- Gd1 P2 Ru2 (I4/mmm, tetragonal), 155Gd Mössbauer resonance: r2SCAN Gd isomer shift relative to the SmPd₃ source 0.56 mm/s, Gd quadrupole coupling constant -3.27 mm/s, principal component of the electric field gradient at the gadolinium site -7.42 ×10²¹ V/m², asymmetry parameter η of the Gd EFG tensor 0.00
- Al2 Cu1 Hf6 (P6̄2m, hexagonal): r2SCAN mean Hf Bader volume 18.7 Å³, mean Cu Bader volume 20.4 Å³, mean Al Bader volume 22.4 Å³
- Co1 F6 In1 Tl1 (C2/m, monoclinic): HSE06 theoretical minimum direct band gap 3.90 eV, theoretical electronic band gap Eg with SOC included 3.61 eV
- Cs2Ag2PaTe4 (C2/m): r²SCAN+rVV10 average Cs Bader charge 0.76 e, average Ag Bader charge 0.10 e, average Pa Bader charge 1.92 e, average Te Bader charge -0.91 e
- O6 Pd1 Pt1 Sr2 (R3̄, rhombohedral): HSE06 theoretical minimum direct band gap 1.28 eV, theoretical electronic band gap Eg with SOC included 1.19 eV, theoretical Eg^dir (with SOC) 1.29 eV
- Al3 Ni1 Rh4 (P4/mmm, tetragonal): r2SCAN average volume per atom 13 A^3/atom
- Cs1 Nb1 S4 (C2/c, monoclinic): r²SCAN+rVV10 energy spacing of the two uppermost valence bands 0.03 eV
- Cs2 Ge1 I6 Sn1 (Fm3̄m, cubic): r²SCAN + spin-orbit coupling valence-band spin splitting 0.00 meV, valence-band spin-splitting constant 0.00 eV Å, spin-orbit split-off energy of the conduction band 0.34 eV, conduction band spin-splitting energy 0.00 meV, CB spin-splitting coefficient α 0.00 eV Å
- C₂₆H₃₄N₄ (P1̄, triclinic): r²SCAN+rVV10 shifted to the HSE06 gap refractive index n for 589 nm light polarised at 47° to the c axis 1.65, refractive index at 589 nm in a direction 21° from the b axis 2.10, n(589 nm) at 38° from the a axis 2.22
- Cu2AsO4 (P-1): r²SCAN+U average volume per atom 13 A^3/atom
- C₁₂H₈CuIN₄ (P1̄, triclinic): r²SCAN+rVV10 size of the I NMR quadrupolar coupling CQ 508 MHz, frequency of the uppermost I NQR line 148 MHz
- Ca4 Sc1 Sn3 (I4/mcm, tetragonal): r2SCAN imaginary part of the interband dielectric function at 3 eV 12, imaginary part of the interband dielectric function at 5 eV 7.1